We ran r²SCAN on the Ge3HfPd3Sc2(010) surface in Amm2, orthorhombic (5.8 Å film) and found that its work function is 3.55 eV.
We ran PBEsol on BaPtPdIn2 in P4/nmm (remark: without LO-TO splitting) and found that its maximum zone-center phonon frequency (no LO-TO splitting) is 173 cm⁻¹.
We ran PBEsol on CdNaPS4 in I-4, tetragonal and found that its hole conductivity effective mass (directional harmonic mean) is 1.579 m0, its C11 is 35.03 GPa, its C12 is 19.60 GPa, its C13 is 21.92 GPa and its C33 is 27.79 GPa.
When a neutral Al interstitial in Ga6AlAs4Sb3 in P1 (28-atom cell, from the pure elements) is calculated with vdW-DF3-opt2 (remark: doubtful: it includes the strain energy of another functional's geometry), the defect formation enthalpy ΔHf is 2.38 eV.
When a neutral vacancy on the Y sublattice (V_{Y}) in Cu3O4Y in Pm-3n, cubic (32-atom cell, from the pure elements) is calculated with PBEsol, the defect formation enthalpy ΔHf is 7.51 eV.
When the (101) surface of ScV2Ga4 in I4/mmm (12.0 Å film) is calculated with HSE06, the work function is 4.68 eV.
When a neutral Ru-on-Mo antisite defect (Ru_{Mo}) (next to 8 Mo) in Mo8Ru in I4/mmm, tetragonal (27-atom cell) is calculated with v2-sregTM, the average DOS within approximately ±0.4 eV of the Fermi level is 0.918 states/eV per atom.
When AgMgSr in Fmmm, orthorhombic is calculated with r²SCAN, the a is 6.490 Å, the unit-cell parameter b is 6.486 Å, the length of lattice vector c is 16.22 Å, the mass per unit volume is 4.277 g/cm^3, the mean distance to the closest neighbouring atom is 3.064 Å and the average bond length from Sr to its 9 closest atoms is 3.511 Å.
When a neutral N interstitial in W8Mo in I4/mmm (27-atom cell) is calculated with r2SCAN+SOC, the average DOS within approximately ±0.4 eV of the Fermi level is 0.486 states/eV per atom.
We ran PBEsol on Zr5AlPb2 in I4/mcm and found that its C33 is 171.6 GPa, its C44 is 46.90 GPa, its Poisson's ratio (Hill) is 0.283, its polycrystalline longitudinal elastic wave velocity vl is 4.638 km s⁻¹, its transverse elastic wave velocity in the polycrystal is 2.550 km s⁻¹ and its Debye temperature from elastic wave velocities is 303.5 K.
When Ca2Zn3 in Immm is calculated with r²SCAN, the a is 4.438 Å, the unit-cell parameter b is 5.332 Å and the length of lattice vector c is 9.471 Å.
When a neutral Cd vacancy (next to 2 Cl and 4 O) in Cd5B3O9Cl in Cm (36-atom cell, from the pure elements) is calculated with rev-vdW-DF2 (remark: doubtful: it includes the strain energy of another functional's geometry), the defect formation enthalpy ΔHf is 4.43 eV.
We ran LDA on the (001) surface of YCuS2 in P212121 (6.2 Å film) and found that its EA is 4.20 eV.
We ran DD-RSH-CAM on BeCs4P2 in R-3m, rhombohedral and found that its computed widest gap in the density of states around EF is 2.318 eV and its computed electronic gap between occupied and empty levels is 2.318 eV.
We ran PBEsol on Ca3CoMn2P6Ru3 in F222, orthorhombic and found that its mean atomic volume is 15.0 Å3/atom.
When the PbSSnTe(110) surface in P21/m, monoclinic (11.0 Å film) is calculated with HSE06, the E_surf is 0.14 J/m2.